Crystal & Symmetry & System & Theory & Result \\
\hline
tetragonal ZnAgCa$_{4}$ & P4/mmm, tetragonal & - & optB88-vdW & volume 30 Å³/atom \\
rhombohedral Ga$_{2}$In$_{2}$P$_{3}$As & R3m, rhombohedral & - & r²SCAN & lowest optical phonon at the zone centre (negative if imaginary) 47.65 cm⁻¹; mean lattice thermal conductivity at 300 K 30.30 W/(m K); lattice thermal conductivity across the c axis at 300 K 32.59 W/(m K); mean lattice thermal conductivity at 300 K with a single isotope of each element 30.83 W/(m K) \\
Si3Ge7 & R3m & +2% biaxial strain in the (0001) plane & B1WC & calculated smallest direct gap 0.757 eV \\
Zr6CdGa & Pm-3 & - & SevenNet-l3i5 (machine-learned potential) & volume 22 Å³/atom \\
cubic SnAu$_{4}$Mg & F-43m, cubic & - & N12 & volume 20 Å³/atom \\
tetragonal Ga$_{2}$AsBi & I-42d, tetragonal & - & r²SCAN & lattice constant a 6.016 Å; lattice constant c 11.93 Å; density 6.515 g/cm³; mean distance to the nearest neighbour 2.542 Å \\
trigonal CdPb$_{2}$S$_{2}$Se & P-3m1, trigonal & pressurized to 2 GPa & HSE12s & calculated smallest direct gap 1.214 eV \\
tetragonal Ti$_{2}$Zr$_{3}$Mg & P4/mmm, tetragonal & - & PET-OMat-S (machine-learned potential) & energy of formation 0.0 eV/atom \\